DFT results

NiSiP4 in P2/m / r2SCAN / average volume per atom 15.0 Å³ per atom
Ag5CuPt2O8 in C2/m / r2SCANh / crystal density 8.69 g/cm3
La2PdSe4 in P2_1/c / r2SCAN+rVV10 / formation energy from the elements -1.77 eV per atom
Ba2AuBi in Fm-3m / r2SCAN / average volume per atom 36.4 Å³ per atom
VO in Pmmn / r2SCAN+U / J_s 0.00 T / FM stabilisation energy against the most favourable competing order -329 meV per magnetic atom
TiMn2Pt in F-43m / r2SCAN / magnetic moment 0.04 μB per atom
SiO2 in C2/c / PBE / magnetic moment 0.00 μB per atom
LiTl3SiS4 in R3m / PBE / average volume per atom 27.2 Å³ per atom
LiMnOF2 in Cc / r2SCAN / crystal density 3.81 g/cm3 / cohesive energy per atom 4.53 eV per atom
TlInS2 in R-3m / rev-vdW-DF2 / crystal density 6.57 g/cm3 / E_hull (compound itself excluded from the hull) -31 meV/atom
NaLiMnS2 in P3m1 / r2SCAN / maximum local magnetic moment 4.12 μ_B / J_s 0.00 T / FM stabilisation energy against the most favourable competing order -95 meV per magnetic atom
Si5As3H in C2/m / G0W0 with the Wannier-Mott model (from r2SCAN) / G0W0-BSE energy of the first direct exciton 1.80 eV